Crystal  Space group  Functional  Plasma frequency [eV]  Rms Fermi velocity [×10⁵ m/s]  Resistivity times mean free path [×10⁻¹⁶ Ω m²]  Lowest plasma frequency [eV]  Highest plasma frequency [eV]  Resistivity times mean free path along best axis [×10⁻¹⁶ Ω m²]
TbCuPb  P6_3mc  DFT-r2SCAN  1.98  5.28  75.4  1.33  2.23  61.9
HfTi4Fe5  P4/mmm  DFT-r2SCAN  3.35  5.55  25.2  3.25  3.40  24.7